Calculated properties

Q: What does rVV10 give for neutral v_Co in Co2PdAl3 (P4/mmm) (24-atom cell, μi = μi(pure element))?
A: The E_form is 1.4 eV.

Task: estimate the rVV10 result for a (100)-oriented surface of UAsS (P4/nmm) (9.5 Å slab) (remark: doubtful: the cell isn't fully relaxed).
Answer: magnetization M 0.9 μ_B/atom